With r2SCAN, we obtain for Ga4SnSb2Te (I-42m) (remark: without LO-TO splitting) a highest-frequency Γ mode without LO–TO splitting of 238 1/cm.
Calculations on orthorhombic V₃In (Cmmm) with HSE12s (remark: without LO-TO splitting) yield a highest-frequency Γ mode without LO–TO splitting of 292 1/cm.
With r2SCAN, we obtain for rhombohedral B₂PSb (R3m) (remark: without LO-TO splitting) a highest-frequency Γ mode without LO–TO splitting of 768 1/cm.
With MACE-MPA-0 (machine-learned potential), we obtain for cubic Ba₂RuInO₆ (Fm-3m) (remark: not the ground state; without LO-TO splitting) a highest-frequency Γ mode without LO–TO splitting of 702 1/cm.
Measurements on unstrained ZrC (Fm-3m) find a zone-centre TO phonon of 13 THz (zone-centre optical mode, TO and LO not distinguished). With PET-OMAD-S (machine-learned potential), we obtain for rock salt ZrC (-3% (110) biaxial strain) (remark: without LO-TO splitting) a highest-frequency Γ mode without LO–TO splitting of 513 1/cm.
With PET-MAD-S 1.6 (machine-learned potential), we obtain for trigonal Cd₂SeTe (P3m1) (remark: without LO-TO splitting) a highest-frequency Γ mode without LO–TO splitting of 191 1/cm.
With r2SCAN, we obtain for tetragonal Ta₂PdAu₃ (P4mm) (remark: without LO-TO splitting) a highest-frequency Γ mode without LO–TO splitting of 171 1/cm.
Calculations on In3GaSe2S2 (Cm) (at 1.5 GPa) with rVV10 (remark: without LO-TO splitting) yield a highest-frequency Γ mode without LO–TO splitting of 274 1/cm.